Calculated properties

At the RPBE//r²SCAN+rVV10 level, the reaction 1/2 F2(g) → F(surface) on F/W(110) with 3.5 F atoms nm⁻² adsorbed on the originally clean surface (A = 0.85 nm² per surface cell) (remark: r2SCAN+rVV10 missed its lab check) shows an average reaction energy from zero to this coverage of -3.54 eV and an average reaction energy from 1.2 per nm² to this coverage of -3.55 eV. According to PBEsol on rescaled r²SCAN geometries (VASP), As on Ru's site at the intrinsic stacking fault on (111) in elemental ruthenium (Ru) in Fm-3m, no. 225 (ΔE = E(site) − E(bulk site)) (remark: not checked against measurements; the reference site may not be converged) has an E_seg (hexagonal stacking, 1.1 Å from the fault midplane) of 0.499 eV, a site energy at 3.2 Å from the fault center (cubic stacking) of 0.181 eV and a site energy at 5.4 Å from the fault center (cubic stacking) of -0.033 eV. According to LAK on r²SCAN geometries, an H atom (neighbours In at 2.29 Å (which has 5 O); nearest O at 2.36 and 2.42 Å) with the most spin in its sphere at interstitial H (charge 0; as H on metal; nearest metals In at 2.3 Å, Ga at 3.1 Å, In at 3.1 Å, Zn at 3.2 Å and In at 3.2 Å) in low-density amorphous InGaZnO4 (5.24 g/cm³) (remark: a learned potential made the glass; this form is never the stable one in HSE06) has an isotropic hyperfine coupling a_iso(¹H) of 1220 MHz, a smallest-magnitude principal value of the ¹H hyperfine tensor of 1216 MHz, an intermediate-magnitude principal value of the ¹H hyperfine tensor of 1220 MHz and a ¹H A-tensor principal value (largest by absolute value) of 1224 MHz. According to harmonic transition-state theory on r²SCAN+rVV10//rev-vdW-DF2, Zn(C2H5)Cl* → Zn(C2H5)* + Cl* on Rh(111) (remark: the same calculation in rev-vdW-DF2 missed its lab check on barriers; no saddle, as the path falls straight to the products; the slab's lower magnetic state isn't used; a reactant or product has no intact minimum) has a 300 °C reverse rate constant per site at unit coverages, log10(k/s⁻¹) of 9.8. At the a mean-field microkinetic model on RPBE//rev-vdW-DF2 (worse than guessing on published processes) level, thermally driven ALD of CoSi2 on (111)-oriented, Si-terminated CoSi2 with the pulse sequence [Co(acac)2] → SiH3Cl (doses: 10 Pa for 2 s then 100 Pa for 10 s, with 5 s purges, acac: acetylacetonate) (remark: this model missed its lab check; growth from the precursor alone may be false; the model has no sink for the precursor's carbon, so any that stays limits growth; saturation is unsure, as dense layers rebuild the surface; no growth of CoSi2; that may be false, as this functional puts deposition too far uphill; not yet steady) shows a net number of Co atoms deposited per unit area per cycle at 300 °C of 0.00 atoms/nm² and a net number of Si atoms deposited per unit area per cycle at 300 °C of 0.029 atoms/nm². At the r2SCAN meta-GGA level, Mg in an interstitial position (Mg_{i}) in rutile titanium(IV) oxide shows a Bader charge of the Mg atom in charge state +2 of 1.73 e. According to ωB97X-D3(BJ), the activated complex through which MoBr4 and Si2H6 exchange ligands in the gas phase to form MoHBr3 and SiH3SiH2Br (on the triplet potential energy surface) has a length of the breaking Mo–Br bond of 2.59 Å, a MBO of the breaking Mo–Br bond of 0.71, a length of the breaking Si–H bond of 1.77 Å, a MBO of the breaking Si–H bond of 0.32, an incipient Mo–H bond distance of 1.71 Å and a Mayer bond index for the forming Mo-H bond of 0.60. According to r2SCAN meta-GGA, zinc blende AlN co-doped with 12.5% Mg and 12.5% Sn on the cation sites (fully relaxed, single Al36Mg6Sn6N48 SQS) (remark: not checked against measurements) has a total energy difference with respect to the wurtzite phase of 18.2 meV per formula unit. At the DFT (PBEsol) level, In on the Al site (In_{Al}) in B2 nickel monoaluminide (remark: not checked against measurements) shows a triply degenerate eigenvalue of the elastic dipole tensor (> 0 for dilatation of the crystal) of 7.5 eV. According to rev-vdW-DF2 on r²SCAN+rVV10 geometries, one He atom in hydrogenated amorphous silicon carbonitride (SiCN:H) with 39% H (modelled as Si36N22C28H54) (at one cell's lowest site, centred 3.08 Å from the nearest atom of the undisturbed glass, closest contact He to H 3.09 Å) (remark: not checked against measurements; the glass is a bond-switching model) has a solution energy (relative to the free gas, negative if bound) of -0.05 eV. According to PBE0-D3(BJ)//ωB97X-D3(BJ), the dissociation of an isolated GeOF molecule into GeF and O⁻ upon capture of a free electron (remark: not checked against measurements) has a thermodynamic threshold (T = 0 K) of 2.61 eV. At the rev-vdW-DF2 level, Ru(cyclo[C(CHCH3)CHCHCHCH]) adsorbed on Al-terminated RuAl(100) shows a q_ads (Bader) of -2.40 e, an adsorption-induced work function change at a coverage of one adsorbate per 1.07 nm² of 0.34 eV and an upper end of the adsorbate's harmonic vibrational spectrum of 3156 cm⁻¹. At the scalar-relativistic r²SCAN level, an isolated pair of neutral Ga and I atoms (lowest electronic state found, relative to the separate atoms) (remark: not checked against measurements) shows an E_int at R = 1.3 Å of 48.79 eV, an E_int at R = 1.4 Å of 31.92 eV, an E_int at R = 1.5 Å of 20.48 eV, an E_int at R = 1.6 Å of 12.61 eV, an E_int at R = 1.8 Å of 3.393 eV and an E_int at R = 2 Å of -0.965 eV. According to HSE06 hybrid DFT, Be on C's site in C in Fd-3m (net spin 1 μB at charge -1 and 0 μB at charge -2) (remark: such values missed their lab check) has a lattice relaxation energy in charge state -1, starting from the relaxed structure of charge state -2 of 0.32 eV, a Huang–Rhys factor for lattice relaxation after the charge-state change -2 → -1, evaluated in charge state -1 of 3.0, an effective phonon energy ħΩ in charge state -1, along the -1/-2 configuration coordinate of 106 meV, a lattice relaxation energy in charge state -2, starting from the relaxed structure of charge state -1 of 0.36 eV, a Huang–Rhys factor for lattice relaxation after the charge-state change -1 → -2, evaluated in charge state -2 of 2.8 and an effective phonon energy ħΩ in charge state -2, along the -1/-2 configuration coordinate of 129 meV. According to r²SCAN-D4/SMD//B3LYP-D4, aqueous Si-N acid hydrolysis of Si(NH2)2(OH)-NHSiH3 (SiN cluster model) with H3O⁺ (associative attack at 1 molar etchant, with 3 more water molecules included explicitly) (remark: this method missed its lab check) has a free energy of adduct intermediate IM3 with respect to the isolated reactants at 25 °C of -30.0 kJ mol⁻¹, a G(TS4) − G(separated reactants) at 25 °C (TS4 involving 2 H transfers) of -25.6 kJ mol⁻¹, a Gibbs free energy of the fourth intermediate (adduct) relative to the separated reactants at 25 °C of -75.2 kJ mol⁻¹, a free-energy difference at 25 °C (fifth transition state, with Si–N cleavage, minus separated reactants) of -54.0 kJ mol⁻¹ and a relative free energy of the product complex (PC) at 25 °C, with the sum of the isolated reactants set to zero of -110.1 kJ mol⁻¹. According to r²SCAN with semicore states, a Ga atom (bonded to 5 O at 1.90 to 1.99 Å) in amorphous In-Ga-Zn oxide (In:Ga:Zn = 2:1:1) (defect-free, quenched sample 2) (remark: such values missed their lab check; a learned potential made the glass) has a ⁷¹Ga quadrupolar coupling constant C_Q of 12.0 MHz. At the r²SCAN+rVV10 level, the band of the Si-H stretch of SiH3 bonded to Ge (2 modes per cell) at the reacting site after the step SiH4(g) → SiH3* + H* (at two bonded surface atoms (bare Ge and bare Ge)) on Si(110) surface with all other sites capped by H (A_cell = 1.3 nm²) (remark: the product may have lower forms) shows an intensity-weighted average harmonic wavenumber of 2210 cm⁻¹, an anharmonic wavenumber estimated from a Morse potential of 2133 cm⁻¹ and a harmonic frequency of the deuterated isotopologue (D replacing H) of 1588 cm⁻¹. At the rev-vdW-DF2 level, MoO2Cl2* → MoOCl2* + O* on Mo(110) precovered with 5.3 Cl/nm² (lateral cell area: 1.12 nm²) (remark: this method missed its lab check on clean surfaces' barriers; the layer rearranges into a higher form than its reference, and a lower one may exist; an adsorbed state may be short-lived; it may split as it lands) shows a forward barrier E_a,fwd, referenced to the adsorbed reactant of 0.23 eV. At the r2SCAN meta-GGA level, the intrinsic stacking fault on (111) in zinc monosulfide (ZnS) in F-43m, no. 216 (remark: this method missed its lab check) shows a fault energy per unit area of 12.4 mJ/m² and an unrelaxed fault energy of 12.8 mJ/m². At the rev-vdW-DF2 level, cyclic CH2CH2CH2CH2CH2CH2 adsorbed on the Si-terminated TiSi(210) surface (lattice parameters b < c < a) (remark: this method missed its lab check) shows an adsorption energy E_ads (negative = bound) of -0.60 eV and a ΔE_f [CH4(g)/H2(g) reference] of 3.21 eV. According to r²SCAN-D4//ωB97X-D3(BJ), the dissociation of an isolated RhOF molecule into RhF and O⁻ upon capture of a free electron (remark: not checked against measurements; an electronic state is unsure) has a thermodynamic threshold (T = 0 K) of 3.04 eV. According to LAK on r²SCAN geometries, an O vacancy (charge +1; the missing O was bonded to 1 In, 1 Ga and 1 Zn; nearest metals Ga at 1.7 Å, In at 2.0 Å, Zn at 2.5 Å, Ga at 3.2 Å and Ga at 3.5 Å) in amorphous oxide with a metal composition of In:Ga:Zn = 1:4:1 (remark: not checked against measurements; a learned potential made the glass; this form is never the stable one in HSE06) has a square root of the second central moment of the full EPR spectrum due to In, Ga and H hyperfine interactions of 188.8 mT, a square root of the second central moment of the full EPR spectrum due to In, Ga and H hyperfine interactions without the nucleus contributing most of 30.5 mT and an effective fraction of the ~170-atom cell over which the spin is delocalised (participation ratio) of 0.049. At the RPBE//r²SCAN+rVV10 level, the reaction O-H* + Hf(NEtMe)4 → O-Hf(NEtMe)3* + HNEtMe (first ligand exchange) on hydroxylated monoclinic ZrO2(-111), with 2.3 terminal OH, 2.3 bridging OH and 2.3 H2O per nm² (lateral cell area of 1.33 nm²) (remark: not checked against measurements; other bonds change too) shows an E_ads before reaction (negative = bound) of 1.10 eV. At the RPBE level, Ru self-diffusion along the coincidence interface of Ru(0001) with TiN(001) (coincidence-site match of 16:11 surface cells, θ = 4.3°, TiN strain 3.1%, -0.2%) (remark: the same calculation in r2SCAN missed its lab check; an idealized interface) shows an activation enthalpy of diffusion in the [2-1-10] direction, including any defect formation enthalpy of 2.34 eV, an activation enthalpy of diffusion in the [01-10] direction, including any defect formation enthalpy of 2.34 eV and an activation energy difference relative to bulk diffusion, along the easiest direction of -2.57 eV. At the r²SCAN with HSE06 band edges + a polaron self-interaction correction level, Mg in an interstitial position (Mg_{i}) in hafnium(IV) oxide (HfO2) in Pca21, no. 29 (best-case growth conditions for incorporation, μ_Mg = -0.31 eV with the elemental standard state as zero) (remark: a lower state may be missing; not checked against measurements) shows an energy of formation for net charge +1 with the electron chemical potential at the VBM of 0.14 eV. At the r²SCAN+SOC + Boltzmann transport with a constant relaxation time level, Zr6PtSb2 in P-62m, no. 189 (crystal structure from r2SCAN) (remark: the same calculation in r2SCAN missed its lab check on Hall coefficients for a constant mean free path; so anisotropic that a polycrystal's value can lie far from the mean) shows an ordinary Hall coefficient R_0 at 295 K in a weak field parallel to a (negative for electron-like carriers) of -0.484 ×10⁻¹⁰ m³/C, an initial slope dρ_H/dB of the ordinary Hall resistivity at 295 K for B ∥ c (negative if electron-like) of 16.2 ×10⁻¹⁰ m³/C and an ordinary Hall effect (OHE) coefficient averaged over orientations at 295 K (weak field, negative for electrons) of 5.09 ×10⁻¹⁰ m³/C. According to r²SCAN+rVV10, the band of the bend of OH bonded to Ge (2 modes per cell) at the reacting site after the step O-H* + MoO2Cl2 → O-MoO2Cl* + HCl on Ge(100)-(2×1), with one OH and one H on each dimer, and every OH on the same side of the row (1.3 nm² cell) (remark: not checked against measurements; this method's intensities are noisy on Si and Ge, and weak ones by twofold or more; the product may have lower forms) has an out-of-plane IR intensity per cell of 30 km/mol. According to r²SCAN+rVV10, H2O adsorbed on bare α-Al2O3(1-102) (coverage 0.82 per nm², intact) has an E_def(surface) of 0.42 eV, a deformation energy of the adsorbate of 0.18 eV, an interaction term of the adsorption energy, with adsorbate and surface in their deformed geometries of -2.21 eV, a non-local dispersion part of the adsorption energy of -0.13 eV, a ΔZPE of adsorption of 0.10 eV and a highest normal-mode wavenumber of the adsorbate in the harmonic approximation of 3826 cm⁻¹. At the r²SCAN+rVV10 level, tetragonal (P42/nmc) HfO2 with La on 3.12% of the cation sites and Nb on 3.12% of the cation sites (stress-free, one quasi-random Hf30LaNbO64 cell) (remark: not checked against measurements; the tetragonal cell is distorted, and is tetragonal only on average) shows a VRH bulk modulus of 202 GPa and a Hill shear modulus, G_H of 71 GPa. At the HSE06 on r²SCAN geometries level, Al on Zn's site at the prismatic stacking fault on (11-20) in zinc monoxide (ZnO) in P63mc, no. 186 (1/2[1-101] shift, net charge +1 in units of the elementary charge) (remark: not checked against measurements) shows a ΔE_seg (site adjacent to the fault plane, nearest position, negative = segregation favored) of 0.068 eV and a ΔE_seg (most favorable site near the fault, negative = segregation favored) of -0.113 eV. At the rev-vdW-DF2 level, the bond-breaking step that turns adsorbed HCHO into adsorbed HCO plus hydrogen adatom on Ni/Si-terminated NiSi(111) shows a C–H distance in the transition state, breaking bond of 1.72 Å, a ν‡ (magnitude of the imaginary frequency, fixed slab) of 727 cm⁻¹, a q_Bader(ads) at the TS of -1.66 e and a ΔZPE‡ (forward) of -0.15 eV. According to HSE06 on r²SCAN geometries, an O vacancy (charge +1; the missing O was bonded to 1 In, 1 Ga and 2 Zn; nearest metals Zn at 1.8 Å, Zn at 2.1 Å, In at 2.1 Å, Ga at 2.4 Å and Zn at 3.5 Å) in amorphous oxide with a metal composition of In:Ga:Zn = 1:1:2 (remark: not checked against measurements; a learned potential made the glass; it may ionize in a larger cell; this form is never the stable one in HSE06) has a square root of the second central moment of the full EPR spectrum due to In, Ga and H hyperfine interactions of 29.1 mT, a square root of the second central moment of the full EPR spectrum due to In, Ga and H hyperfine interactions without the nucleus contributing most of 13.5 mT and an effective fraction of the ~160-atom cell over which the spin is delocalised (participation ratio) of 0.058.